MFM capacitor at 0 V (ferroelectric: Pca21 HfO2 (111), both electrodes: Rh (111)), 6 cation planes thick, fcc Rh strained to fit the film, abrupt single-domain model, polarization counted from cubic fluorite; r2SCAN+rVV10 (remark: not checked against measurements); lower principal strain of the electrode to fit the film (positive if tensile) 0.0 %; higher principal strain of the electrode to fit the film (positive if tensile) 2.7 %
bixbyite In2O3 [Ia-3, cubic], point defect Li_In, in its lowest form at each charge; HSE (remark: not checked against measurements); lowest principal value of the elastic dipole (positive if it expands the crystal) (charge -2, Fermi level at the valence band top) 0.2 eV; middle principal value of the elastic dipole (positive if it expands the crystal) (charge -2, Fermi level at the valence band top) 0.9 eV; highest principal value of the elastic dipole (positive if it expands the crystal) (charge -2, Fermi level at the valence band top) 1.3 eV